Simulation summary

r²SCAN predicts that HfMoN2 (No. 62) has a calculated VBM–CBM gap of 0.00 eV.
BEEF-vdW gives a (0 0 1)-oriented surface of Cs4RuO4 (No. 87) (8.8 Å thick) (remark: not the ground state; doubtful: the result may have an error that comes from the set-up or the analysis) a calculated VBM–CBM gap of 0.27 eV.
r²SCAN gives TaB (No. 11) a calculated VBM–CBM gap of 0.00 eV. As measured, TaB (Cmcm) has a band gap of 0 eV (a metal, no gap).
DFT-LDA predicts that a (11-20)-oriented surface of PtAu3 (No. 166) (7.1 Å thick) has a calculated VBM–CBM gap of 0.00 eV.
HSE gives a slab cut parallel to the (110) plane of MnNi3Ga (approximately 8 Å thick, indexed in the ordered unit cell, with Au on the outermost Ni sites) a calculated VBM–CBM gap of 0.00 eV.
HSE gives a (1 1 0)-oriented surface of MoPt2 (No. 71) (9.0 Å thick) a calculated VBM–CBM gap of 0.00 eV.
AM05 gives a (10-10)-oriented surface of Mg4Pd2Ag3 (No. 164) (3.9 Å thick) a calculated VBM–CBM gap of 0.00 eV.
DFT-LDA predicts that Cd2ZnSeTe2 (Cmc21) has a calculated VBM–CBM gap of 0.51 eV.
HSE gives Pb3CdTe4 (R-3m) a calculated VBM–CBM gap of 0.78 eV.
HLE16 predicts that BaFeTeO6 (P312) has a calculated VBM–CBM gap of 0.00 eV.
vdW-DF-cx predicts that a slab cut parallel to the (10-10) plane of Co3AuSn2 (~11 Å thick, indexed on the ordered crystal's axes) has a calculated VBM–CBM gap of 0.00 eV.
r2SCANh gives Cs2MgCrH6 (P-3m1) a calculated VBM–CBM gap of 1.64 eV.
HSE predicts that the (100) surface of NaBaAgSnSe4 (I-4) (3.7 Å film) has a calculated VBM–CBM gap of 2.75 eV.
HISS gives ordered SnTe0.5Se0.5 (No. 123) a calculated VBM–CBM gap of 0.00 eV.
r²SCAN gives a (1 1 0)-oriented surface of La3Ru2Cu4 (No. 12) (7.8 Å thick) a calculated VBM–CBM gap of 0.00 eV.
HSE12s predicts that BeHg3TeS3 (No. 160) has a calculated VBM–CBM gap of 1.32 eV.